{"compound": "interstitial hydrogen close to the interface of m-HfO₂(001) with amorphous SiO₂", "system": "within amorphous SiO₂, 0.2 Å off interface 2, attached to 1 O in charge state q = +2, to 1 Hf and 1 Si in charge state q = -1", "method": "HSE06 hybrid DFT", "remark": "one site in one model; one charge is only metastable; this method missed its lab check", "Fermi level above the monoclinic HfO₂ VBM at which charge states +2 and +1 have equal formation energy [eV]": -0.34, "(+2/+1) charge transition level below the CBM of monoclinic HfO₂ [eV]": 6.02, "trap energy ET − EV for the +2/+1 transition, with respect to the a-SiO₂ valence band [eV]": 0.28, "(+2/+1) charge transition level below the CBM of amorphous SiO₂ [eV]": 7.20}